hybrid DFT (HSE06) run on diamond cubic Si in Fd-3m, B on Si's site next to N on Si's site, charge -1, spin 1/2, about C3v symmetry, nucleus: Si with 1 B at 2.01 Å and 3 Si at 2.36 to 2.38 Å, 2.01 Å from the atom with the most spin, mean of 3 alike (remark: sensitive to the k-mesh; the isotropic part lacks core polarization) finished: ²⁹Si HFC Axx (principal value of smallest magnitude) = 27.1 MHz, ²⁹Si hyperfine parameter A2 (principal values ordered by magnitude) = 27.8 MHz, largest-magnitude principal component of A(²⁹Si) = 29.4 MHz
hybrid DFT (HSE06) run on 4H-SiC in P63mc, Cl on C's site, 4H polytype, charge +2, spin 1/2, on the hexagonal site of C, about Cs symmetry, nucleus: Si with 3 C at 1.83 Å, 1 Cl at 2.50 Å and 3 Si at 2.62 to 2.63 Å, with the most spin (remark: the isotropic part lacks core polarization) finished: ²⁹Si HFC Axx (principal value of smallest magnitude) = -76.6 MHz, ²⁹Si hyperfine parameter A2 (principal values ordered by magnitude) = -76.7 MHz, largest-magnitude principal component of A(²⁹Si) = -215 MHz